Simulation summary

Task: estimate the r2SCAN + SOC result for Cu2MgSiSe3S (Cm).
Answer: valence spin splitting 2 meV, valence spin splitting coefficient α 0.10 eV Å, conduction spin splitting 1 meV and conduction spin splitting coefficient α 0.10 eV Å

Q: What does r2SCAN give for Ir4Ag2B3 (Amm2)?
A: The volume is 12.5 Å³/atom.

Task: estimate the r2SCAN result for KBeScF6 (P2_1/m).
Answer: quadrupole coupling size (Be) 0.178 MHz, highest NQR line (Be) 0.097 MHz, field gradient Vzz (Sc) -2.26 ×10²¹ V/m², field gradient's asymmetry (Sc) 0.95, quadrupole coupling size (Sc) 12.0 MHz and highest NQR line (Sc) 2.33 MHz

Task: estimate the r2SCAN result for LuPtSn (P-62m).
Answer: states at the Fermi level 0.29 per eV per atom

Q: What does r2SCAN give for Y2InC (P6_3/mmc)?
A: The reflectance (450 nm) is 37 %, the reflectance (550 nm) is 45 %, the reflectance (633 nm) is 50 % and the reflectance (650 nm) is 51 %.

Q: What does r2SCAN give for Y3ScPd12 (P4/mmm)?
A: The states at the Fermi level per eV per atom of its element (Y 4d) is 0.35, the states at the Fermi level per eV per atom of its element (Sc 3d) is 0.34 and the states at the Fermi level per eV per atom of its element (Pd 4d) is 0.26.

Q: What does r2SCAN give for HfV(PO4)3 (R3c)?
A: The distance to the next valence band is 0.00 eV.

Q: What does r2SCAN+rVV10 shifted to the HSE06 gap give for BiH4Cl (P21/m)?
A: The refractive index at 589 nm (along a) is 2.08, the refractive index at 589 nm (perpendicular to the ab plane) is 2.38 and the refractive index at 589 nm (along b) is 3.07.